* Sc-Zr-Bi compound ScZrBi (I4/mmm): HSE bulk modulus 82 GPa
* vanadium palladium carbide V2PdC (R3m): GGA-PBEsol bulk modulus 229 GPa